Computed values

Ta3Mo4 (R-3m), (0001) surface, 6.5 Å film; r2SCAN meta-GGA; density of states N(E) averaged over approximately E_F ± 0.2 eV 1.299 states/eV per atom
rhombohedral MgRh4Zr3 (R-3m); r²SCAN+D3(BJ)-ATM; density of states N(E) averaged over approximately E_F ± 0.2 eV 0.775 states/eV per atom